PbGe3SSe3 in No. 8 / TPSSh / calculated minimum direct band gap 0.586 eV
Zr2Se3Te in No. 12, +1% uniaxial deformation along [010] / HSE06+D3 / calculated minimum direct band gap 0.679 eV / strain energy Es 1.288 meV atom⁻¹ / σ (uniaxial, tension positive) 1.003 GPa